DFT results

compound & space group & case & theory & remark & result \\
\hline
La2ScZn3Ga4 & C222 & Au substituting for Zn (4-fold site), 1 in 9 & vdW-DF3-opt2 & - & N(E) within ~0.4 eV of EF 0.476 states/eV per atom \\
Li2NiO6I & R3 & Cu substituting for Ni, 1 in 4 & HSE06 & - & N(E) within ~0.4 eV of EF 0.002 states/eV per atom; total magnetic moment per cell 5 μ_B; maximum spin magnetic moment on a single atom 1.108 μ_B \\
AgCuGa₂SeTe₃ & P1 & - & SevenNet-0 (machine-learned potential) & - & E_form -0.33 eV atom⁻¹ \\
Hg₂SeTe & P3m1 & - & B1WC & doubtful: the run may have ended in a false, metastable or unconverged electronic or spin state & calculated Eg 0.33 eV \\
AlAsB₃NP₂ & Pm & - & GFN1-xTB (tight binding) & - & bulk modulus B0 138 GPa \\
InLi₂Mg & Fm3̄m & nickel atom occupying a lithium lattice site, 1 in 16 & AM05 & - & N(E) within ~0.4 eV of EF 0.314 states/eV per atom \\
S₄Se₃TeZn₈ & P3m1 & neutral vacancy on the selenium sublattice (site 2 of 3), 48-atom cell, from the pure elements & PBEsol & - & formation energy E_f 3.39 eV \\
Ni₄O₈Sr & R3̄m & - & optB88-vdW & doubtful: it includes the strain energy of another functional's geometry & E_form -1.38 eV atom⁻¹ \\
Rh₄Y₃Zr & P4/mmm & strontium atom occupying an yttrium lattice site (14-fold site), 1 in 12 & PBEsol & - & N(E) within ~0.4 eV of EF 0.565 states/eV per atom \\
GeSe₂Sn & - & 2D sheet & LDA & - & E_vac − E_CBM 3.74 eV \\
SrCuO2 & Cmcm & S substituting for O (3-fold site), 1 in 16 & r2SCAN & - & N(E) within ~0.4 eV of EF 0.165 states/eV per atom \\
AgSe₂Y & P3̄m1 & (112̄0) surface plane, 16.1 Å film & r2SCAN+SOC & doubtful: it includes the strain energy of another functional's geometry & E_surf 0.67 J m-2 \\